First-principles data

1. amorphous GaZnO_x (Ga/Zn = 1/5), Ga atom (bonded to 4 O at 1.84 to 1.89 Å), quenched sample no. 4, free of defects: LAK on r²SCAN geometries (remark: such values missed their lab check; a learned potential made the glass) ⁷¹Ga C_Q 11.1 MHz
2. amorphous indium gallium zinc oxide with an atomic ratio of In:Ga:Zn = 1:4:1, Ga atom (bonded to 5 O; 2.66 Å from the defect) at interstitial H (charge -1; as a hydroxyl; nearest metals Ga at 2.4 Å, In at 2.4 Å, Ga at 2.5 Å, Zn at 2.6 Å and Ga at 2.7 Å): HSE06 on r²SCAN geometries (remark: such values missed their lab check; a learned potential made the glass; metals trap two of the electrons, and in HSE06 such forms are almost never as stable as charge +1) ⁷¹Ga C_Q -13.4 MHz
3. amorphous InGaO_x (In/Ga = 1/5), Ga atom (bonded to 5 O; 3.42 Å from the defect) at an O vacancy with two H 3.9 and 4.1 Å away (charge 0; as two H on metals; the missing O was bonded to 3 Ga; the metals nearest to the vacant site are Ga at 2.1 Å, Ga at 2.1 Å, Ga at 2.8 Å, Ga at 2.9 Å and Ga at 2.9 Å): HSE06 on r²SCAN geometries (remark: such values missed their lab check; a learned potential made the glass; includes a lasting rearrangement of the glass) ⁷¹Ga C_Q -13.8 MHz
4. Ga₂O₃ (amorphous), Ga atom (bonded to 4 O at 1.84 to 1.90 Å), quenched sample no. 6, free of defects: r²SCAN with semicore states (remark: such values missed their lab check; a learned potential made the glass) ⁷¹Ga C_Q -20.0 MHz
5. amorphous GaZnO_x (Ga/Zn = 2/1), Ga atom (bonded to 4 O; 3.13 Å from the defect) at interstitial H (charge +1; as a hydroxyl; nearest metals Ga at 2.4 Å, Zn at 2.5 Å, Ga at 2.6 Å, Ga at 3.0 Å and Ga at 3.1 Å): r²SCAN (remark: such values missed their lab check; a learned potential made the glass) ⁷¹Ga C_Q -8.8 MHz, asymmetry parameter η of the electric field gradient tensor 0.15
6. amorphous InGaO_x (In/Ga = 3/1), Ga atom (bonded to 4 O; 3.10 Å from the defect) at interstitial H (charge +1; as a hydroxyl; nearest metals Ga at 2.2 Å, In at 2.6 Å, In at 3.0 Å, Ga at 3.1 Å and In at 3.2 Å): LAK on r²SCAN geometries (remark: such values missed their lab check; a learned potential made the glass; the sign means little, as η is near 1) ⁷¹Ga C_Q 20.5 MHz
7. amorphous InGaO_x (In/Ga = 1/2), Ga atom (bonded to 5 O; 3.73 Å from the defect) at interstitial H (charge +1; as a hydroxyl; nearest metals Ga at 2.4 Å, In at 2.6 Å, In at 2.7 Å, In at 2.9 Å and Ga at 3.1 Å): HSE06 on r²SCAN geometries (remark: such values missed their lab check; a learned potential made the glass; the sign means little, as η is near 1) ⁷¹Ga C_Q -16.4 MHz
8. amorphous InGaO_x (In/Ga = 2/1), Ga atom (bonded to 5 O at 1.86 to 2.01 Å), quenched sample no. 8, free of defects: r²SCAN with semicore states (remark: such values missed their lab check; a learned potential made the glass) ⁷¹Ga C_Q -9.9 MHz
9. amorphous InGaO_x (In/Ga = 1/1), Ga atom (bonded to 4 O; 2.70 Å from the defect) at an O vacancy holding two H (charge 0; as two H on metals; the missing O was bonded to 2 In and 1 Ga; nearest metals Ga at 1.7 Å, In at 2.2 Å, In at 2.2 Å, In at 3.6 Å and Ga at 3.7 Å): r²SCAN (remark: such values missed their lab check; a learned potential made the glass) ⁷¹Ga C_Q -18.4 MHz, asymmetry parameter η of the electric field gradient tensor 0.85
10. amorphous Ga-Zn oxide (Ga:Zn = 1:1), Ga atom (bonded to 4 O at 1.81 to 1.90 Å) (the highest in coupling of 3 such), defect-free, quenched sample 3: LAK on r²SCAN geometries (remark: such values missed their lab check; a learned potential made the glass) ⁷¹Ga C_Q 22.9 MHz
11. amorphous indium gallium zinc oxide with an atomic ratio of In:Ga:Zn = 2:3:1, Ga atom (bonded to 4 O at 1.82 to 1.91 Å) (the lower in coupling of 2 such), quenched sample no. 7, free of defects: LAK on r²SCAN geometries (remark: such values missed their lab check; a learned potential made the glass) ⁷¹Ga C_Q -12.2 MHz
12. amorphous GaZnO_x (Ga/Zn = 5/1), Ga atom (bonded to 4 O; 3.44 Å from the defect) at interstitial H (charge -1; as a hydroxyl; nearest metals Zn at 2.2 Å, Ga at 2.6 Å, Ga at 2.7 Å, Ga at 2.8 Å and Ga at 2.9 Å): HSE06 on r²SCAN geometries (remark: such values missed their lab check; a learned potential made the glass; metals trap two of the electrons; includes a lasting rearrangement of the glass) ⁷¹Ga C_Q 20.5 MHz
13. amorphous InGaZnO4, Ga atom (bonded to 4 O; 3.67 Å from the defect) at interstitial H (charge +1; as a hydroxyl; nearest metals In at 2.5 Å, Zn at 2.5 Å, Zn at 2.5 Å, Ga at 2.8 Å and Zn at 3.1 Å): HSE06 on r²SCAN geometries (remark: such values missed their lab check; a learned potential made the glass) ⁷¹Ga C_Q 27.0 MHz
14. amorphous In-Ga-Zn oxide (In:Ga:Zn = 3:2:1), Ga atom (bonded to 4 O; 3.54 Å from the defect) at interstitial H (charge -1; as H on metal; nearest metals In at 1.8 Å, Zn at 2.1 Å, Ga at 2.7 Å, Zn at 3.1 Å and Ga at 3.5 Å): HSE06 on r²SCAN geometries (remark: such values missed their lab check; a learned potential made the glass; usually not the lowest form at this charge) ⁷¹Ga C_Q 20.6 MHz
15. amorphous indium gallium zinc oxide with an atomic ratio of In:Ga:Zn = 1:3:2, Ga atom (bonded to 5 O at 1.89 to 2.08 Å), quenched sample no. 8, free of defects: r²SCAN with semicore states (remark: such values missed their lab check; a learned potential made the glass) ⁷¹Ga C_Q 11.8 MHz
16. amorphous indium gallium zinc oxide with an atomic ratio of In:Ga:Zn = 1:1:4, Ga atom (bonded to 4 O; 3.11 Å from the defect) at an O vacancy with one H 3.0 Å away (charge -1; as H on metal; the missing O was bonded to 1 In and 2 Zn; the metals nearest to the vacant site are In at 1.5 Å, Zn at 1.7 Å, Zn at 2.6 Å, Ga at 3.1 Å and Zn at 3.1 Å): HSE06 on r²SCAN geometries (remark: such values missed their lab check; a learned potential made the glass; metals trap two of the electrons, and in HSE06 such forms are almost never as stable as charge +1) ⁷¹Ga C_Q 23.0 MHz
17. amorphous indium gallium zinc oxide with an atomic ratio of In:Ga:Zn = 3:1:1, Ga atom (bonded to 5 O; 3.40 Å from the defect) at interstitial H (charge +1; as a hydroxyl; nearest metals Zn at 2.2 Å, In at 2.4 Å, In at 2.6 Å, Ga at 2.6 Å and In at 2.9 Å): HSE06 on r²SCAN geometries (remark: such values missed their lab check; a learned potential made the glass; the sign means little, as η is near 1) ⁷¹Ga C_Q -9.5 MHz
18. amorphous indium gallium zinc oxide with an atomic ratio of In:Ga:Zn = 1:2:1, Ga atom (bonded to 4 O at 1.83 to 1.88 Å) (the higher in coupling of 2 such), quenched sample no. 6, free of defects: LAK on r²SCAN geometries (remark: such values missed their lab check; a learned potential made the glass) ⁷¹Ga C_Q 10.5 MHz
19. amorphous In-Ga-Zn oxide (In:Ga:Zn = 4:1:1), Ga atom (neighbours O at 1.82, 1.83, 1.84 and 1.98 Å; nearest metal Ga at 3.11 Å; 2.52 Å from the defect) at interstitial H (charge +1; as a hydroxyl; nearest metals Zn at 2.4 Å, Ga at 2.5 Å, In at 2.6 Å, In at 2.8 Å and In at 2.9 Å): r²SCAN (remark: such values missed their lab check; a learned potential made the glass) ⁷¹Ga C_Q 27.5 MHz, asymmetry parameter η of the electric field gradient tensor 0.34
20. amorphous In-Ga-Zn oxide (In:Ga:Zn = 1:3:6), Ga atom (bonded to 3 O and 1 H; to 4 O without the defect; 1.69 Å from the defect) at an O vacancy holding one H (charge +1; as H on metal; the missing O was bonded to 2 Ga and 1 Zn; nearest metals Ga at 1.8 Å, Ga at 1.8 Å, Zn at 2.6 Å, Zn at 3.2 Å and Ga at 3.4 Å): LAK on r²SCAN geometries (remark: such values missed their lab check; a learned potential made the glass) ⁷¹Ga C_Q 18.0 MHz